{"formula": "LiCd2AlSe4", "sg": "I-4", "case": "Sn substitutional on Al (SnAl), 1 of 5 replaced", "xc": "DFT-HSE06", "remark": "doubtful: it includes the strain energy of another functional's geometry", "substitution energy E_sub [eV]": 2.44}
{"formula": "Sr2SbBr", "sg": "R-3m", "case": "Se substitutional on Sb (SeSb), 1 of 7 replaced", "xc": "PET-OMat-S (machine-learned potential)", "substitution energy E_sub [eV]": -1.48}
{"formula": "pyrochlore iridate Y2Ir2O7", "case": "In substitutional on Ir (InIr), 1 of 8 replaced", "xc": "DFT-PBEsol", "substitution energy E_sub [eV]": -1.51}
{"formula": "Ba3SeO6", "sg": "R-3", "case": "Sr substitutional on Ba (SrBa) (6-fold site), 1 of 9 replaced", "xc": "WC", "remark": "doubtful: it includes the strain energy of another functional's geometry", "substitution energy E_sub [eV]": -0.81}
{"formula": "Ca3LaTi4O12", "sg": "Pm", "case": "vanadium substitutional on Ti (site 2 of 2), 1 of 8 replaced", "xc": "DFT-r2SCAN", "substitution energy E_sub [eV]": 1.44}
{"formula": "CaRhGe3", "sg": "I4mm", "case": "Mg substituting for Ca, 1 in 5", "xc": "revTPSS", "remark": "doubtful: it includes the strain energy of another functional's geometry", "substitution energy E_sub [eV]": 2.06}
{"formula": "CuF3", "sg": "R-3c", "case": "Cd substituting for Cu, 1 in 8", "xc": "DFT-PBEsol", "substitution energy E_sub [eV]": -0.83}
{"formula": "Cs2TiP2", "sg": "Ibam", "case": "Nb substitutional on Ti (NbTi), 1 of 6 replaced", "xc": "PET-OMat-S (machine-learned potential)", "substitution energy E_sub [eV]": 0.77}
{"formula": "FeBi2HfO6", "sg": "P21/c", "case": "Pb substitutional on Bi (PbBi), 1 of 8 replaced", "xc": "DFT-PBEsol", "substitution energy E_sub [eV]": -0.79}
{"formula": "PtAg3", "sg": "P-6m2", "case": "Ga substitutional on Pt (GaPt), 1 of 9 replaced", "xc": "r²SCAN+rVV10", "remark": "doubtful: it includes the strain energy of another functional's geometry", "substitution energy E_sub [eV]": -0.37}
{"formula": "Cs4Re6Se13", "sg": "C2/c", "case": "W substitutional on Re (WRe) (site 2 of 3), 1 of 12 replaced", "xc": "DFT-HSE06", "remark": "doubtful: it includes the strain energy of another functional's geometry", "substitution energy E_sub [eV]": 0.51}
{"formula": "B2 RuAl", "sg": "Pm-3m", "case": "Nb substituting for Al, 1 in 16", "xc": "DFT-PBEsol", "substitution energy E_sub [eV]": -0.17}
{"formula": "BaCu2O2", "sg": "I41/amd", "case": "Ni substituting for Cu, 1 in 12", "xc": "mBEEF", "remark": "doubtful: it includes the strain energy of another functional's geometry", "substitution energy E_sub [eV]": 0.35}
{"formula": "Mo3Al8", "sg": "C2/m", "case": "Ga substitutional on Al (GaAl) (site 4 of 4), 1 of 24 replaced", "xc": "DFT-PBEsol", "substitution energy E_sub [eV]": 0.12}
{"formula": "Mg2HgSe3", "sg": "Cc", "case": "Ag substitutional on Hg (AgHg), 1 of 6 replaced", "xc": "optB86b-vdW", "remark": "doubtful: it includes the strain energy of another functional's geometry", "substitution energy E_sub [eV]": 1.08}
{"formula": "Sr2Zn4Ga3Ge", "sg": "C222", "case": "In substituting for Ga (4-fold site), 1 in 9", "xc": "BEEF-vdW", "remark": "doubtful: it includes the strain energy of another functional's geometry", "substitution energy E_sub [eV]": 0.26}
{"formula": "SrMg2Zn2Ge2", "sg": "R-3m", "case": "Sb substitutional on Ge (SbGe), 1 of 8 replaced", "xc": "DFT-r2SCAN", "remark": "doubtful: it includes the strain energy of another functional's geometry", "substitution energy E_sub [eV]": 0.20}
{"formula": "Sr2TeI2", "sg": "P-3m1", "case": "Sb substitutional on Te (SbTe), 1 of 7 replaced", "xc": "MS0", "remark": "doubtful: it includes the strain energy of another functional's geometry", "substitution energy E_sub [eV]": 2.88}
{"formula": "Pb4SnS5", "sg": "C2/m", "case": "P substitutional on S (PS) (next to 5 Pb and 1 Sn), 1 of 15 replaced", "xc": "DFT-r2SCAN", "remark": "doubtful", "substitution energy E_sub [eV]": 1.36}
{"formula": "Mg2AuAg", "sg": "P4/mmm", "case": "Cu substitutional on Mg (CuMg), 1 of 16 replaced", "xc": "r²SCAN+SOC", "substitution energy E_sub [eV]": 0.92}
{"formula": "Ca3Gd4O9", "sg": "R3", "case": "Sr substituting for Ca (site 3 of 3), 1 in 6", "xc": "DFT-PBEsol", "substitution energy E_sub [eV]": 0.21}
{"formula": "Hf2V2C3", "sg": "C2/m", "case": "Zr substitutional on Hf (Zr_Hf), 1 of 10 replaced", "xc": "PET-MAD-S 1.6 (machine-learned potential)", "substitution energy E_sub [eV]": 0.11}
{"formula": "LiInW2O8", "sg": "C2/c", "case": "Zn substituting for Li, 1 in 4", "xc": "DFT-PBEsol", "substitution energy E_sub [eV]": 2.56}
{"formula": "Ca3MgO4", "sg": "Pmmm", "case": "Li substitutional on Mg (LiMg), 1 of 4 replaced", "xc": "r²SCAN+D3(BJ)", "substitution energy E_sub [eV]": 3.43}